Sc2Pt4AlSi [Amm2], (010) surface, 8.8 Å film by HSE06 => work function 4.1 eV